First-principles data

[RPBE//r2SCAN+rVV10] a rearranged form of bare β-Si3N4(0001), after adsorbing 4.0 Cl per nm², 1.50 nm² cell (remark: a rebuilt layer, which a real surface needn't reach): change in the vacuum level from the unmodified surface, with potentials aligned deep in the slab = 0.18 eV
[r2SCAN+rVV10] a rearranged form of α-cristobalite SiO2(101) with NH2, after replacing 1.2 NH2 per nm² by F, 1.63 nm² cell (remark: the surface is metastable, as it has a lower form): change in the vacuum level from the unmodified surface, with potentials aligned deep in the slab = 0.64 eV
[RPBE//r2SCAN+rVV10] initially bare Si(111), with adatoms and rest atoms (2×2), after adsorbing 2.6 Cl per nm², 1.53 nm² cell (remark: a rebuilt layer, which a real surface needn't reach; r2SCAN+rVV10 missed its lab check on level shifts): change in the vacuum level from the unmodified surface, with potentials aligned deep in the slab = 0.34 eV
[rev-vdW-DF2//r2SCAN+rVV10] previously adsorbate-free (110) face of rutile-structure GeO2 in which 2 bromine atoms take the place of each of 1.9 oxygen atoms per nm², A = 1.07 nm² per surface cell (remark: sensitive to the slab's thickness): change in the vacuum level from the unmodified surface, with potentials aligned deep in the slab = -0.23 eV
[RPBE//r2SCAN+rVV10] Ge(110)-H surface with 1.5 nm⁻² of additional adsorbed H on top of one H per top Ge atom, A = 1.36 nm² per surface cell (remark: a rebuilt layer, which a real surface needn't reach; r2SCAN+rVV10 missed its lab check on level shifts): change in the vacuum level from the unmodified surface, with potentials aligned deep in the slab = 0.04 eV
[r2SCAN+rVV10] hydroxylated monoclinic ZrO2(001), with 7.5 bridging OH per nm², after replacing 0.9 OH per nm² by F, 1.07 nm² cell: change in the vacuum level from the unmodified surface, with potentials aligned deep in the slab = 0.13 eV
[HSE06//r2SCAN+rVV10] F/H-terminated GaN(10-10) (F on every top Ga, H on every top N) with 8.1 HF nm⁻² adsorbed, A = 0.99 nm² per surface cell (remark: a rebuilt layer, which a real surface needn't reach): change in the vacuum level from the unmodified surface, with potentials aligned deep in the slab = 0.51 eV
[RPBE//r2SCAN+rVV10] 4H-SiC(000-1), with one H on each top C atom, after replacing 1.0 H per nm² by F, 0.98 nm² cell (remark: on the hexagonally stacked one of this polytype's two terraces; r2SCAN+rVV10 missed its lab check on level shifts): change in the vacuum level from the unmodified surface, with potentials aligned deep in the slab = 0.40 eV